tetragonal LaNi4Zn8 (I4/mmm, No. 139) was studied in DFT-r2SCAN, where its shear modulus of elasticity equals 36 GPa and its Young's modulus of elasticity equals 97 GPa.
Mn2HfS6 (P-3m1) was studied in DFT-HSE06, where its calculated minimum vertical gap between the valence and conduction bands equals 0.69 eV.
Within r2SCAN+rVV10, a (403) slab of orthorhombic InBF4 (Pnma, No. 62) is found to have a surface energy per unit area of 0.20 J m⁻².
Within DFT-HSE06, a neutral missing O atom (v_O) in rhombohedral SmCuO2 (R-3m, No. 166) (remark: 4f moments left out) is found to have a vacancy-induced change in total magnetic moment of 0.00 Bohr magnetons.
Within DFT-r2SCAN, hexagonal NaGdGa4 (P-6m2, No. 187) is found to have an E_form of -0.48 eV/atom.
Within r2SCAN, with HSE06's ε∞, Gd2Mo3O12 (P-421m) is found to have a max. Gamma-point phonon frequency (incl. LO/TO splitting) of 1003 1/cm.
A neutral missing Zr atom (v_Zr) in tetragonal ZrTe4 (P4/mcc, No. 124) (Zr-rich) was studied in DFT-r2SCAN, where its formation energy E_f equals 5.17 eV.
rhombohedral V3MoO6 (R3, No. 146) was studied in DFT-r2SCAN, where its maximum on-site magnetic moment equals 1.49 Bohr magnetons and its volume magnetization μ0M equals 0.00 T.
pyroxene-type BiGaO3 was studied in DFT-r2SCAN, where its net magnetization equals 0.00 μB/atom.
orthorhombic Sc2NiSi3 (Amm2, No. 38) was studied in DFT-r2SCAN, where its E_form equals -0.40 eV/atom.
Within DFT-r2SCAN, a neutral Al vacancy in Os3AlSi2 (P4/mmm) is found to have a vacancy-induced change in total magnetic moment of 0.00 Bohr magnetons.
Within a search for hops corrected in HSE06 (with a learned potential, which alone relaxed some or all structures), tetragonal Ba3Zr2O7 (I4/mmm, No. 139) (remark: here with no correction for the supercell's size) is found to have a V_O diffusion barrier E_mig for transport in all three directions at the HSE06 level of 1.81 eV.
Within DFT-PBEsol, the (110) surface of CaTi2O4 (Cmcm) is found to have a work function Φ of 2.31 eV.
A (112) slab of tetragonal ScAu2 (I4/mmm, No. 139) was studied in r2SCAN+rVV10, where its work function Φ equals 3.57 eV.
perovskite LuGaO3 (Pnma) was studied in DFT-HSE06, where its calculated electronic band gap equals 5.74 eV.
Na3Ca2SbS6 (C2/m) was studied in DFT-HSE06, where its calculated electronic band gap equals 1.90 eV.